At the DFT-r2SCAN level, the (111) surface of CaCd3 in Pm-3m (7.9 Å film) shows a N(E) within ~0.2 eV of EF of 0.498 states/eV per atom. According to DFT-PBEsol, Co2NiSi6 in I4/mmm, No. 139 has a N(E) within ~0.2 eV of EF of 0.258 states/eV per atom. At the DFT-PBEsol level, the (001) surface of Co3NiSi4 in P21 (8.9 Å film) shows a N(E) within ~0.2 eV of EF of 0.500 states/eV per atom. At the DFT-PBEsol level, a (10-10)-cut slab of Sc2Al (about 13 Å thick, with Li for the outermost Sc) shows a N(E) within ~0.2 eV of EF of 1.142 states/eV per atom. At the DFT-PBE level, the (001) surface of WMo in P21/m (20.7 Å film) shows a N(E) within ~0.2 eV of EF of 0.628 states/eV per atom. According to DFT-PBE, MoPt2-type VNi2(001) surface (3.8 Å film) has a N(E) within ~0.2 eV of EF of 1.970 states/eV per atom. At the DFT-PBEsol level, a (001)-cut slab of CoAl (cobalt aluminide) (about 12 Å thick (on the ordered crystal's own axes), with Ag for the outermost Al) shows a N(E) within ~0.2 eV of EF of 0.939 states/eV per atom, a spin polarization near EF of -47.35 % and a maximum atom-resolved spin moment of 1.351 μ_B. According to DFT-PBE, HfTiN2 in C2/m, No. 12 has a N(E) within ~0.2 eV of EF of 0.384 states/eV per atom. According to PW91, C40 niobium disilicide(0001) surface (10.9 Å film) has a N(E) within ~0.2 eV of EF of 0.759 states/eV per atom. At the DFT-PBEsol level, the (11-20) surface of TaNbP2 in P-6m2 (9.9 Å film) shows a N(E) within ~0.2 eV of EF of 0.495 states/eV per atom. At the DFT-r2SCAN level, LaNiBN in P4/nmm, No. 129 shows a N(E) within ~0.2 eV of EF of 0.435 states/eV per atom. According to DFT-r2SCAN, α-diplatinum silicide has a N(E) within ~0.2 eV of EF of 0.234 states/eV per atom and a ⟨vF⟩ of 11.30 10⁵ m/s.